{"compound": "RuPt", "space_group": "P4/nmm", "method": "DFT-r2SCAN", "lattice constant a [Å]": 2.714, "lattice constant c [Å]": 7.839, "density [g/cm³]": 17.03, "mean distance to the nearest neighbour [Å]": 2.655}
{"compound": "PdSe2Br6", "space_group": "P-1", "system": "pressure: 4 GPa", "method": "optB88-vdW", "remark": "doubtful: it relaxed to a cell whose proportions differ from the given one's by over 8%; without LO-TO splitting", "highest zone-center phonon [cm⁻¹]": 263}
{"compound": "SrPb2F6", "space_group": "Immm", "method": "DFT-r2SCAN", "lattice constant a [Å]": 4.157, "lattice constant b [Å]": 5.881, "lattice constant c [Å]": 12.46, "density [g/cm³]": 6.715, "mean distance to the nearest neighbour [Å]": 2.524}
{"compound": "magnesium gallium selenide (MgGa2Se4)", "space_group": "Cmcm", "method": "rMS-RPBEl", "density of states within about 0.4 eV of the Fermi level [states/eV per atom]": 0.288}
{"compound": "InGa2AlSb3As", "space_group": "P1", "method": "DFT-r2SCAN", "electron effective mass [electron masses]": 0.05}
{"compound": "wurtzite magnesium selenide", "space_group": "P6_3mc", "system": "-0.75% [11-20] uniaxial strain", "method": "DFT-r2SCAN", "lattice constant a [Å]": 4.218, "lattice constant c [Å]": 6.818, "density [g/cm³]": 3.282, "mean distance to the nearest neighbour [Å]": 2.567, "shortest distance from Se to its first shell of neighbours [Å]": 2.567, "longest distance from Se to its first shell of neighbours [Å]": 2.576, "measured": "unstrained MgSe (cubic): density 4.2 g/cm³; unstrained MgSe (hexagonal, P63mc): a = 4.145, c = 6.723 Å"}
{"compound": "RbNaZnS2", "space_group": "C2/c", "system": "applied [010]–[100] shear of +3.6%", "method": "RS-DDH+SOC", "calculated band gap [eV]": 4.20}
{"compound": "SrTe2O6", "space_group": "R3", "method": "r2SCAN+D3(BJ)", "volume [Å³ per atom]": 14.9}
{"compound": "Rb4PdPtSe4", "space_group": "C2/m", "method": "DFT-PBEsol", "formation energy [eV per atom]": -0.89}
{"compound": "Rb2YH5", "space_group": "I4mm", "method": "HISS", "volume [Å³ per atom]": 33.4}
{"compound": "Ba2MgBi2", "space_group": "Cmc2_1", "method": "PET-MAD-S 1.6 (machine-learned potential)", "volume [Å³ per atom]": 40.7}
{"compound": "yttria (Y2O3)", "space_group": "R-3c", "method": "DFT-r2SCAN", "formation energy [eV per atom]": -3.89, "measured": "Y2O3 (Ia-3): formation enthalpy -1907 kJ/mol (298 K)"}